DFT results

(01-11)-oriented Ni2Al3 surface (No. 164), outer planes as cut: Ni/Al/Al/Ni at depths of 0.0/0.4/1.4/1.8 Å, axes: 4.0 × 4.0 × 4.9 Å
functional: RPBE//rev-vdW-DF2
remark: not checked against measurements
work function φ: 4.48 eV

Pt2Si (I4/mmm), (101) surface, outer planes as cut: Pt/Pt/Si/Pt at depths of 0.0/1.7/2.5/3.3 Å, axes: 4.0 × 4.0 × 6.0 Å
functional: rev-vdW-DF2
remark: not checked against measurements
work function φ: 4.73 eV
expt.: Pt2Si (I4/mmm): work function 5.6 eV

(10-10)-oriented palladium silicide surface (No. 189), outer planes as cut: Si/Pd/Pd/Si at depths of 0.0/0.3/1.5/1.9 Å
functional: rev-vdW-DF2
remark: not checked against measurements
work function φ: 4.91 eV
expt.: Pd2Si (P-62m): work function 5.1 eV

(11-21)-oriented niobium disilicide surface (No. 181), outer planes as cut: NbSi2/Si/NbSi/Si at depths of 0.0/0.3/0.4/1.8 Å
functional: RPBE//rev-vdW-DF2
remark: not checked against measurements
work function φ: 4.14 eV
expt.: NbSi2 (P6222): work function 4.2 eV

molybdenum disilicide, (1 1 -1) face, C11b structure, unreconstructed, vicinal to (110), third lowest-energy edge termination in PBEsol at midway chemical potentials, whose least coordinated atom is Mo with 5 neighbours, with 1 fewer Si atom per period than the crystal and its terraces would have
functional: RPBE on rescaled PBEsol geometries
remark: not checked against measurements
work function φ: 3.49 eV

PtSi (Pnma), (011) surface, outer planes as cut: Pt2/Si2/Si2/Pt2 at depths of 0.0/0.9/1.9/2.7 Å, axes: 5.7 × 3.6 × 6.0 Å
functional: RPBE//rev-vdW-DF2
remark: not checked against measurements
work function φ: 4.83 eV
expt.: PtSi (Pnma): work function 4.97 eV

(211)-oriented ruthenium aluminide surface (No. 221)
functional: RPBE//rev-vdW-DF2
remark: not checked against measurements
work function φ: 4.40 eV

(100)-oriented nickel disilicide surface (No. 225), outer planes as cut: Ni/Si2/Ni/Si2 at depths of 0.0/1.4/2.7/4.1 Å
functional: RPBE//rev-vdW-DF2
remark: not checked against measurements
work function φ: 4.04 eV
expt.: NiSi2 (Fm-3m): work function 5.03 eV

(100)-oriented Mo3Al surface (No. 223), outer planes as cut: AlMo2/Mo/AlMo2/Mo at depths of 0.0/1.2/2.5/3.7 Å
functional: r²SCAN+rVV10//rev-vdW-DF2
remark: not checked against measurements
work function φ: 4.73 eV

(021)-oriented zirconium disilicide surface (No. 63), outer planes as cut: Zr/Si/Si/Si at depths of 0.0/0.7/1.0/2.0 Å, axes: 3.7 × 14.8 × 3.7 Å
functional: rev-vdW-DF2
remark: not checked against measurements
work function φ: 3.64 eV
expt.: ZrSi2 (Cmcm): work function 3.95 eV

(100)-oriented titanium disilicide surface (No. 70), axes: 4.8 × 8.3 × 8.5 Å
functional: optB88-vdW//rev-vdW-DF2
remark: not checked against measurements
work function φ: 4.12 eV
expt.: TiSi2 (Fddd): work function 3.95 eV

Cu (Fm-3m), (11 -1 1) surface, unreconstructed, vicinal to (100)
functional: PBEsol
remark: not checked against measurements
work function φ: 4.60 eV

(110)-oriented V
functional: RPBE
remark: the slab's magnetism may be an artefact
work function φ: 4.61 eV

Al(111) under 3% of biaxial compression
functional: r²SCAN+rVV10
work function φ: 4.14 eV

(111)-oriented hafnium monosilicide surface (No. 62), outer planes as cut: Si/Si/Hf/Si at depths of 0.0/0.4/1.0/1.2 Å, axes: 6.9 × 3.8 × 5.2 Å
functional: optB88-vdW//rev-vdW-DF2
remark: not checked against measurements
work function φ: 4.77 eV

(111)-oriented cobalt disilicide surface, fluorite structure, unreconstructed, terrace ending in a whole Si-Co-Si layer
functional: RPBE on rescaled PBEsol geometries
remark: not checked against measurements
work function φ: 4.99 eV